Cd2SeS (R3m) was studied in AMSET without the carriers' screening of phonons (r²SCAN's bands fitted to HSE06's, with spin-orbit coupling), where its relative contribution of polar optical phonons to electron scattering in the pure crystal at 900 K equals 95 %, its ratio of the maximum n-type power factor along the best axis to the worst-axis power factor at the same carrier concentration (AMSET, 900 K) equals 1.0, its maximum n-type power factor along the best axis at 900 K (AMSET) equals 4.4 μW/(cm K²), its electrical conductivity σ calculated with AMSET for 10¹⁹ cm⁻³ electron doping at 900 K equals 91 S/cm and its electron drift mobility μ computed using AMSET at a carrier density of 10¹⁹ cm⁻³ and 900 K equals 57 cm²/(V s).

BaGa3LaO7 (#35) was studied in AMSET without the carriers' screening of phonons (r²SCAN's bands fitted to HSE06's, with spin-orbit coupling), where its relative contribution of polar optical phonons to electron scattering in the pure crystal at 900 K equals 99 %, its ratio of the maximum n-type power factor along the best axis to the worst-axis power factor at the same carrier concentration (AMSET, 900 K) equals 1.2, its maximum n-type power factor along the best axis at 900 K (AMSET) equals 2.1 μW/(cm K²), its electrical conductivity σ calculated with AMSET for 10¹⁹ cm⁻³ electron doping at 900 K equals 10 S/cm and its electron drift mobility μ computed using AMSET at a carrier density of 10¹⁹ cm⁻³ and 900 K equals 7 cm²/(V s).